Relaxed structures from a DFT study of the Ga vacancy at the perfect screw dislocation in GaAs (F-43m)

They can include metastable forms and reference structures, such as a clean host or a free molecule. Learned potentials proposed many of the starting structures, and made any amorphous part.

The defect in the dipole's cell (As288Ga287, charge +1), relaxed in r2SCAN:
575
Lattice="21.2493 -19.6576 2.0034 20.655 19.6576 -2.0062 0 0 16.0337" pbc="T T T"
Ga 30.104 10.234 -0.988
As 27.786 9.43 -0.76
Ga 13.834 6.893 -0.67
As 13.834 9.349 -0.746
Ga 16.149 10.183 -0.603
Ga 23.117 10.264 -0.568
As 16.145 12.64 -0.577
Ga 25.428 13.551 -0.604
As 18.505 6.129 -0.496
As 25.47 6.174 -0.539
Ga 20.815 6.97 -0.475
As 20.804 9.425 -0.531
As 23.109 12.719 -0.517
Ga 18.457 13.479 -0.488
As 23.191 2.883 -0.276
Ga 18.536 3.677 -0.338
Ga 25.497 3.723 -0.343
As 18.43 15.932 -0.347
Ga 20.733 16.784 -0.312
Ga 16.428 0.384 -0.026
Ga 40.736 0.401 0.005
As 20.653 19.232 -0.043
As 14.187 -0.502 0.05
Ga 23.265 0.438 0.051
Ga 5.786 0.477 0.108
As 27.94 -0.33 0.173
Ga 30.215 0.611 0.256
As 25.709 -3.641 0.434
Ga 14.12 -2.953 0.39
As 5.686 2.918 0.384
Ga 36.015 3.625 0.391
Ga 28.021 -2.785 0.518
As 33.726 2.738 0.556
Ga 8.002 3.69 0.624
As 11.851 -3.883 0.693
As 8.006 6.157 0.742
Ga 11.809 -6.297 0.768
As 30.386 -6.962 0.861
Ga 31.293 6.97 0.877
As 10.327 9.399 0.994
As 31.289 9.42 0.964
As 9.456 -6.971 1.107
Ga 10.325 6.935 1.072
Ga 32.72 -6.239 1.155
As 32.743 -3.754 1.172
As 28.982 6.167 1.218
Ga 12.655 10.176 1.214
As 12.726 2.785 1.34
Ga 28.998 3.716 1.268
Ga 26.615 10.267 1.278
As 26.616 12.729 1.35
As 15.013 6.096 1.381
As 17.317 9.386 1.422
As 24.292 9.454 1.418
Ga 14.972 13.458 1.411
Ga 35.056 -2.924 1.542
Ga 7.038 -2.771 1.521
Ga 15.028 3.637 1.534
As 21.985 6.158 1.537
Ga 17.327 6.929 1.483
Ga 24.294 7.001 1.463
Ga 19.631 10.222 1.473
As 19.618 12.676 1.513
Ga 21.929 13.515 1.512
As 4.738 -3.647 1.573
As 26.698 2.874 1.644
As 10.713 -0.57 1.664
As 19.709 2.853 1.703
Ga 22.009 3.704 1.697
As 21.893 15.967 1.666
As 34.879 -0.5 1.877
Ga 12.946 0.369 1.929
As 17.499 -0.451 2.047
Ga 2.279 0.433 1.996
Ga 19.789 0.407 2.01
Ga 37.206 0.358 1.98
As 24.466 -0.378 2.085
As 6.957 -0.336 2.092
Ga 26.795 0.421 2.199
As 20.012 -16.807 2.277
Ga 22.314 -15.956 2.3
As 22.21 -3.682 2.319
Ga 17.568 -2.902 2.292
As 22.285 -13.502 2.442
As 15.267 -3.749 2.412
Ga 24.512 -2.823 2.386
As 37.172 2.808 2.356
Ga 4.534 3.727 2.406
Ga 17.641 -12.732 2.482
Ga 24.594 -12.668 2.521
As 17.626 -10.276 2.539
Ga 19.939 -9.437 2.496
As 19.926 -6.98 2.453
Ga 15.278 -6.201 2.541
Ga 22.236 -6.136 2.466
As 15.328 -13.572 2.573
As 24.585 -10.209 2.557
As 26.88 -6.919 2.629
Ga 10.61 -2.916 2.613
Ga 12.968 -9.472 2.749
Ga 26.896 -9.376 2.693
As 29.133 -3.64 2.674
As 30.983 0.394 2.728
As 9.175 3.011 2.727
Ga 32.54 3.702 2.673
As 12.967 -7.024 2.769
Ga 29.202 -6.134 2.811
As 32.488 6.144 2.804
Ga 30.109 10.248 3.023
Ga 31.473 -3.273 3.141
Ga 9.075 0.605 3.07
As 30.295 2.754 3.138
As 11.52 6.109 3.144
As 33.906 -7.023 3.191
Ga 8.286 -6.104 3.178
Ga 11.523 3.64 3.24
Ga 27.783 6.988 3.24
As 27.788 9.444 3.248
Ga 13.836 6.921 3.342
As 13.826 9.386 3.264
As 8.312 -3.635 3.354
Ga 16.145 10.201 3.407
Ga 23.117 10.254 3.438
As 16.132 12.66 3.432
Ga 25.427 13.536 3.397
As 36.199 -3.746 3.545
As 18.5 6.118 3.512
As 25.465 6.187 3.455
Ga 20.811 6.961 3.529
As 20.803 9.416 3.476
As 23.109 12.707 3.489
Ga 18.447 13.491 3.522
Ga 3.542 -2.841 3.638
As 16.217 2.813 3.599
Ga 25.486 3.737 3.599
Ga 38.506 -2.901 3.67
As 23.184 2.885 3.715
Ga 18.525 3.662 3.668
As 18.41 15.945 3.663
Ga 20.716 16.79 3.701
Ga 33.452 0.517 3.768
As 38.431 -0.454 3.926
As 3.384 -0.401 3.982
As 20.965 -0.423 4.029
Ga 16.264 0.374 3.99
Ga 23.245 0.434 4.012
Ga 40.73 0.4 3.988
As 20.625 19.238 3.975
As 13.937 -0.481 4.082
Ga 5.652 0.435 4.072
As 28.136 -0.247 4.208
As 23.481 -16.775 4.281
Ga 18.827 -16.002 4.312
As 18.736 -3.724 4.31
Ga 21.036 -2.873 4.29
Ga 18.761 -6.177 4.45
As 25.699 -3.641 4.439
Ga 14.076 -2.925 4.397
As 5.71 2.904 4.394
Ga 36.006 3.645 4.425
As 18.804 -13.544 4.465
As 25.761 -13.476 4.532
Ga 21.115 -12.7 4.455
As 21.103 -10.243 4.502
Ga 23.416 -9.402 4.546
As 16.452 -7.015 4.53
As 23.405 -6.945 4.495
Ga 14.167 -12.746 4.622
Ga 16.463 -9.467 4.56
Ga 25.714 -6.094 4.597
Ga 27.966 -2.661 4.575
As 33.678 2.867 4.615
Ga 28.073 -12.656 4.707
As 14.15 -10.3 4.701
As 28.071 -10.201 4.719
As 11.742 -3.662 4.68
Ga 7.997 3.831 4.685
Ga 11.756 -6.146 4.769
As 7.987 6.255 4.764
Ga 30.396 -9.42 4.946
As 30.39 -6.956 4.869
Ga 31.279 6.933 4.875
As 10.331 9.422 5
As 31.281 9.393 4.967
As 9.448 -6.949 5.126
Ga 32.72 -6.201 5.146
Ga 10.331 6.959 5.076
As 32.716 -3.729 5.214
Ga 28.937 3.58 5.226
As 28.975 6.073 5.156
Ga 12.647 10.225 5.225
Ga 26.608 10.264 5.284
As 12.722 2.735 5.379
As 15.011 6.077 5.382
As 17.317 9.383 5.423
As 24.289 9.447 5.427
As 26.603 12.72 5.363
Ga 14.955 13.501 5.412
Ga 7.059 -2.816 5.494
Ga 35.025 -2.833 5.508
Ga 15.028 3.611 5.55
As 21.984 6.156 5.543
Ga 17.324 6.923 5.489
Ga 24.292 6.994 5.464
Ga 19.632 10.222 5.477
As 19.623 12.678 5.513
Ga 21.937 13.518 5.515
As 4.746 -3.667 5.573
As 26.613 2.863 5.609
As 34.884 -0.384 5.737
Ga 9.042 0.552 5.676
As 19.707 2.851 5.707
Ga 22.006 3.703 5.69
As 21.906 15.973 5.662
Ga 26.616 0.398 5.931
Ga 37.214 0.37 5.925
As 17.505 -0.459 5.994
As 6.832 -0.395 6.021
Ga 2.27 0.433 6.04
Ga 19.789 0.403 5.981
As 24.341 -0.41 6.082
Ga 12.853 0.328 6.145
As 20.006 -16.81 6.28
Ga 22.309 -15.963 6.302
As 22.191 -3.696 6.336
Ga 17.56 -2.907 6.286
As 22.287 -13.507 6.448
As 15.26 -3.759 6.393
Ga 24.489 -2.849 6.378
As 37.187 2.81 6.36
Ga 4.53 3.725 6.387
Ga 17.636 -12.727 6.492
Ga 24.597 -12.665 6.53
Ga 19.936 -9.439 6.507
As 19.919 -6.985 6.467
Ga 15.274 -6.213 6.536
Ga 22.227 -6.147 6.477
As 15.322 -13.557 6.593
As 17.623 -10.273 6.553
As 24.587 -10.209 6.564
As 26.897 -6.926 6.631
As 29.209 -3.636 6.635
Ga 12.958 -9.483 6.721
Ga 26.903 -9.386 6.696
As 12.955 -7.029 6.715
As 9.172 2.867 6.658
Ga 32.478 3.695 6.722
Ga 29.211 -6.096 6.811
Ga 10.608 -3.017 6.827
As 31.722 -0.482 6.827
As 32.461 6.142 6.833
Ga 30.103 10.223 7.027
As 10.698 -0.592 7.09
As 11.505 6.106 7.143
As 33.883 -6.96 7.216
Ga 8.265 -6.113 7.199
Ga 31.501 -2.856 7.161
Ga 11.48 3.641 7.212
Ga 27.789 6.948 7.209
As 13.83 9.366 7.245
As 27.787 9.411 7.234
As 30.118 2.99 7.265
Ga 13.833 6.905 7.334
As 8.27 -3.657 7.395
Ga 16.144 10.201 7.402
Ga 23.121 10.259 7.445
As 16.134 12.662 7.416
Ga 25.43 13.546 7.41
As 36.162 -3.696 7.531
As 18.509 6.127 7.52
As 25.464 6.176 7.459
Ga 20.818 6.968 7.538
As 20.806 9.423 7.484
As 23.111 12.715 7.499
Ga 18.45 13.489 7.519
Ga 3.559 -2.834 7.636
Ga 29.855 0.624 7.608
As 16.243 2.817 7.615
Ga 25.461 3.728 7.597
As 18.422 15.943 7.649
Ga 38.48 -2.886 7.681
As 23.164 2.883 7.725
Ga 18.54 3.674 7.677
Ga 20.728 16.787 7.695
As 38.37 -0.439 7.932
Ga 33.745 0.362 7.882
As 20.638 19.237 7.94
As 3.484 -0.389 7.99
Ga 16.433 0.381 7.994
Ga 23.197 0.439 8.034
Ga 40.679 0.402 7.995
As 14.191 -0.504 8.07
As 20.914 -0.421 8.051
As 27.749 -0.39 8.101
Ga 5.788 0.477 8.123
As 23.473 -16.773 8.291
Ga 18.833 -15.993 8.317
As 18.717 -3.719 8.319
Ga 21.017 -2.871 8.3
As 25.694 -3.656 8.445
Ga 14.121 -2.955 8.408
As 5.688 2.917 8.399
Ga 35.994 3.632 8.414
As 18.807 -13.539 8.469
As 25.763 -13.476 8.542
Ga 21.118 -12.699 8.46
As 21.106 -10.243 8.509
As 16.436 -7.01 8.541
As 23.407 -6.949 8.503
Ga 18.748 -6.174 8.459
Ga 28.012 -2.824 8.549
Ga 14.142 -12.73 8.635
Ga 16.449 -9.464 8.57
Ga 23.418 -9.405 8.554
Ga 25.72 -6.113 8.596
As 33.683 2.772 8.577
Ga 8.003 3.69 8.64
As 14.126 -10.273 8.711
As 28.072 -10.185 8.743
As 11.851 -3.886 8.711
Ga 28.069 -12.636 8.751
Ga 11.807 -6.302 8.785
As 8.007 6.157 8.757
As 30.398 -6.942 8.871
Ga 31.291 6.963 8.906
Ga 30.402 -9.41 8.959
As 10.331 9.398 9.005
As 31.287 9.415 8.989
As 9.456 -6.98 9.125
Ga 10.326 6.936 9.086
Ga 32.704 -6.127 9.193
As 28.952 6.222 9.224
Ga 12.661 10.172 9.213
As 32.687 -3.645 9.251
Ga 28.88 3.797 9.276
Ga 26.621 10.253 9.285
As 12.728 2.785 9.356
As 15.014 6.098 9.386
As 17.315 9.391 9.427
As 24.295 9.448 9.434
As 26.618 12.719 9.362
Ga 14.976 13.458 9.419
Ga 7.039 -2.773 9.536
Ga 15.031 3.638 9.547
Ga 17.327 6.932 9.494
Ga 24.3 6.995 9.476
Ga 19.63 10.224 9.484
As 19.615 12.679 9.521
Ga 21.928 13.515 9.524
As 4.739 -3.65 9.588
Ga 35.016 -2.899 9.564
As 26.615 2.935 9.636
As 21.989 6.158 9.555
As 10.716 -0.571 9.683
As 19.711 2.853 9.725
Ga 22.009 3.706 9.712
As 21.89 15.968 9.674
As 34.906 -0.451 9.891
Ga 12.949 0.369 9.947
Ga 2.27 0.432 9.997
Ga 19.789 0.408 10.041
Ga 37.23 0.384 9.988
Ga 26.621 0.51 10.032
As 17.5 -0.451 10.073
As 24.371 -0.394 10.08
As 6.957 -0.339 10.107
As 20.003 -16.806 10.288
Ga 22.309 -15.958 10.314
As 22.196 -3.687 10.337
Ga 17.567 -2.902 10.313
As 15.266 -3.75 10.431
Ga 24.5 -2.843 10.387
As 37.178 2.825 10.368
Ga 4.534 3.724 10.42
As 22.283 -13.503 10.457
Ga 17.634 -12.733 10.496
Ga 24.594 -12.667 10.537
Ga 19.935 -9.44 10.512
As 19.921 -6.984 10.469
Ga 22.23 -6.143 10.48
As 15.317 -13.568 10.589
As 17.621 -10.277 10.555
As 24.589 -10.208 10.573
As 26.902 -6.911 10.644
Ga 15.277 -6.203 10.559
Ga 10.61 -2.918 10.63
Ga 26.901 -9.369 10.709
As 29.242 -3.632 10.678
As 9.175 3.008 10.742
Ga 32.542 3.642 10.702
Ga 12.965 -9.474 10.768
As 12.965 -7.027 10.787
Ga 29.231 -6.114 10.823
As 32.479 6.102 10.832
Ga 30.112 10.25 11.045
Ga 9.074 0.602 11.086
As 33.918 -7.035 11.18
Ga 8.287 -6.108 11.193
As 30.158 2.997 11.202
As 11.52 6.106 11.159
Ga 31.556 -2.96 11.324
Ga 11.522 3.638 11.255
Ga 27.776 7.007 11.276
As 13.831 9.371 11.267
As 27.786 9.457 11.273
As 8.311 -3.637 11.371
Ga 13.839 6.912 11.351
Ga 16.148 10.192 11.417
As 16.141 12.649 11.438
Ga 25.427 13.53 11.411
As 36.221 -3.745 11.537
As 18.5 6.121 11.527
As 25.465 6.194 11.486
Ga 20.813 6.962 11.549
As 20.802 9.417 11.491
Ga 23.118 10.251 11.455
As 23.107 12.706 11.503
Ga 18.453 13.487 11.535
As 16.219 2.817 11.618
Ga 25.465 3.748 11.65
Ga 38.525 -2.899 11.68
Ga 3.541 -2.842 11.65
As 23.178 2.888 11.746
Ga 18.53 3.665 11.69
As 18.423 15.942 11.674
Ga 20.726 16.791 11.714
As 38.477 -0.447 11.92
Ga 29.866 0.728 11.855
As 3.376 -0.402 11.988
Ga 16.267 0.378 12.013
Ga 33.955 0.421 12.032
Ga 40.765 0.405 11.99
As 20.639 19.239 11.99
As 13.939 -0.479 12.102
As 20.982 -0.418 12.065
As 27.777 -0.381 12.109
Ga 5.646 0.432 12.082
Ga 23.265 0.444 12.066
As 23.481 -16.777 12.293
Ga 18.835 -15.991 12.325
As 18.738 -3.722 12.33
Ga 21.038 -2.869 12.314
Ga 14.077 -2.924 12.416
As 31.76 -0.622 12.409
As 5.707 2.9 12.409
Ga 36.023 3.651 12.439
As 18.806 -13.536 12.479
As 25.759 -13.479 12.547
Ga 21.118 -12.696 12.47
As 21.104 -10.24 12.518
As 16.451 -7.018 12.548
As 23.403 -6.945 12.51
Ga 18.761 -6.176 12.468
As 25.68 -3.651 12.458
Ga 14.155 -12.758 12.641
Ga 16.459 -9.472 12.577
Ga 23.417 -9.403 12.56
Ga 25.716 -6.113 12.605
Ga 27.998 -2.849 12.567
As 33.712 2.813 12.626
Ga 28.072 -12.663 12.722
As 14.145 -10.308 12.72
As 28.071 -10.209 12.734
As 11.743 -3.661 12.698
Ga 7.994 3.825 12.7
Ga 11.757 -6.145 12.787
As 7.984 6.247 12.78
As 30.405 -6.978 12.882
Ga 31.303 6.943 12.906
Ga 30.397 -9.437 12.96
As 10.332 9.406 13.018
As 31.291 9.401 12.988
As 9.449 -6.947 13.145
Ga 10.328 6.946 13.094
Ga 32.762 -6.317 13.179
As 32.821 -3.897 13.237
As 28.977 6.169 13.234
Ga 28.937 3.722 13.344
Ga 12.665 10.158 13.252
Ga 26.606 10.268 13.313
As 12.72 2.736 13.395
As 15.008 6.079 13.401
As 17.316 9.382 13.44
As 24.288 9.448 13.449
As 26.601 12.723 13.383
Ga 14.983 13.443 13.442
Ga 7.056 -2.816 13.509
Ga 17.322 6.922 13.506
Ga 24.294 6.995 13.501
Ga 19.632 10.221 13.494
As 19.623 12.677 13.531
Ga 21.937 13.519 13.532
As 4.744 -3.67 13.587
Ga 35.092 -2.947 13.559
Ga 15.026 3.613 13.567
As 21.985 6.158 13.567
Ga 9.035 0.549 13.692
As 19.714 2.855 13.732
As 26.645 2.915 13.662
Ga 22.016 3.705 13.732
As 21.906 15.974 13.681
As 35.184 -0.495 13.889
As 17.515 -0.453 14.016
As 6.824 -0.396 14.035
Ga 19.804 0.407 14.016
Ga 37.423 0.387 13.991
As 24.441 -0.383 14.12
Ga 2.28 0.433 14.054
Ga 26.727 0.494 14.144
Ga 12.848 0.33 14.161
As 20.017 -16.806 14.29
Ga 22.317 -15.961 14.316
Ga 17.564 -2.902 14.306
As 15.264 -3.756 14.41
As 22.208 -3.679 14.354
Ga 24.512 -2.832 14.417
As 37.222 2.819 14.371
Ga 4.53 3.723 14.404
As 22.289 -13.505 14.464
Ga 17.644 -12.723 14.509
Ga 24.598 -12.668 14.546
Ga 19.941 -9.432 14.524
As 19.927 -6.977 14.483
Ga 22.237 -6.136 14.494
As 15.329 -13.554 14.611
As 17.627 -10.268 14.57
As 24.584 -10.213 14.58
As 26.89 -6.941 14.646
Ga 15.278 -6.209 14.554
Ga 12.965 -9.476 14.74
Ga 26.901 -9.4 14.711
As 12.959 -7.023 14.733
As 29.213 -3.685 14.664
As 9.168 2.864 14.675
Ga 29.21 -6.149 14.82
Ga 10.607 -3.016 14.843
Ga 32.492 3.671 14.766
As 32.485 6.126 14.849
As 31.773 -0.671 14.929
Ga 31.564 -3.092 15.124
As 10.693 -0.591 15.105
As 33.923 -7.051 15.237
Ga 8.263 -6.109 15.216
Ga 11.476 3.637 15.23
As 11.504 6.101 15.164
As 30.185 2.879 15.268
Ga 27.787 6.974 15.283
As 8.267 -3.653 15.412
As 36.216 -3.761 15.577
As 16.24 2.82 15.633
Ga 38.517 -2.903 15.707
Ga 3.559 -2.834 15.653
Ga 33.903 0.318 15.839
As 38.453 -0.458 16.006
As 3.483 -0.389 16.012
As 20.961 -0.412 16.071
As 23.474 -16.773 16.308
Ga 18.861 -15.981 16.333
As 18.727 -3.713 16.335
Ga 21.029 -2.863 16.322
As 18.819 -13.53 16.487
Ga 21.127 -12.691 16.477
As 21.111 -10.236 16.526
As 23.412 -6.94 16.52
Ga 18.754 -6.168 16.477
As 25.761 -13.479 16.559
Ga 16.455 -9.46 16.588
Ga 23.423 -9.398 16.57
As 16.442 -7.006 16.558
Ga 25.724 -6.102 16.608
Ga 14.155 -12.728 16.656
As 14.133 -10.27 16.728
Ga 28.067 -12.644 16.767
As 28.067 -10.194 16.761
Ga 30.398 -9.43 16.976
